We ran PET-OMat-S (machine-learned potential) on ordered NiGe₀.₂₅Si₀.₇₅ (space group Cmc2₁, #36) (remark: doubtful: it relaxed to a cell whose proportions differ from the given one's by over 8%) and found that its formation energy is -0.42 eV per atom.